Simulation summary

Crystal  Space group  Case  Method  Result
La2Pt2SbP  P3m1  -  PET-OMat-S (machine-learned potential)  lowest optical phonon frequency at Γ (imaginary shown as negative) 54.83 cm^-1
Cu3Sn  P63/mmc  -1% biaxial strain in the (0001) plane  PET-OMAD-S (machine-learned potential)  lowest optical phonon frequency at Γ (imaginary shown as negative) 53.11 cm^-1
nickel monoaluminide  Pmmn  -  PBEsol  lowest optical phonon frequency at Γ (imaginary shown as negative) 136.6 cm^-1; electron-phonon interaction constant lambda 0.226; mean free path of electrons at 300 K 12.72 nm
HfPtPdAg  I-4m2  -  PET-OMAD-S (machine-learned potential)  lowest optical phonon frequency at Γ (imaginary shown as negative) 111.0 cm^-1
Ba3Ca2Bi2O2  P-4m2  in the unit cell of Sr3Ca2Bi2O2  HSE12s  lowest optical phonon frequency at Γ (imaginary shown as negative) -126.2 cm^-1
cesium hexafluoroosmate(V)  R-3m  -  r2SCAN  lowest optical phonon frequency at Γ (imaginary shown as negative) -39.62 cm^-1
Ca2Mg2Au4AlGa  C222  ε_biax = -4.5% in the (010) plane, all other strains zero  r2SCAN  lowest optical phonon frequency at Γ (imaginary shown as negative) 31.02 cm^-1
PbGeP2  I-42d  -  HSE06  lowest optical phonon frequency at Γ (imaginary shown as negative) 46.04 cm^-1
SbSeCl  C2/m  ε_biax = +3% in the (100) plane, all other strains zero  HSE06+D3  lowest optical phonon frequency at Γ (imaginary shown as negative) -74.81 cm^-1
InGa3AlSb5  R3m  (0001) biaxial strain, ε = -1%  GAM  lowest optical phonon frequency at Γ (imaginary shown as negative) 30.11 cm^-1
Sn5GeSi3C  Cm  -  r2SCAN  lowest optical phonon frequency at Γ (imaginary shown as negative) 55.06 cm^-1
Cd7ZnSe8  P3m1  -  PET-MAD-S 1.6 (machine-learned potential)  lowest optical phonon frequency at Γ (imaginary shown as negative) 18.14 cm^-1; lattice thermal conductivity (κ_xx + κ_yy + κ_zz)/3 at 300 K 4.423 W m⁻¹ K⁻¹; κ_L (⊥ c, 300 K) 4.507 W m⁻¹ K⁻¹; κ_L along the c axis at 300 K 4.256 W m⁻¹ K⁻¹; κ_l,avg (300 K, no isotope scattering) 4.493 W m⁻¹ K⁻¹